Calculated properties

crystal; system; theory; remark; result
unsupported 6-cation-layer (100) slab cleaved from ferroelectric o-HfO2 (Pca21); polar axis ∥ c, double-sided H2O adsorption at 3 per 25 Å² per face; r2SCAN on r2SCAN+rVV10 geometries; "the same calculation in r2SCAN+rVV10 missed its lab check; the bare film is only metastable"; integral adsorption energy per H2O, starting from the uncovered film (negative for exothermic uptake) -1.178 eV
unsupported 6-cation-layer (011) slab cleaved from ferroelectric o-ZrO2 (Pca21); c-axis polarization, 38 Å² cell, 3 H2O added to each surface, 1 H⁺ relocated from the positively poled to the negatively poled surface; PBEsol on r2SCAN+rVV10 geometries; "not checked against measurements; the bare film is only metastable"; ΔE per cell for H2O uptake by the bare film (ΔE < 0 is favorable) -9.000 eV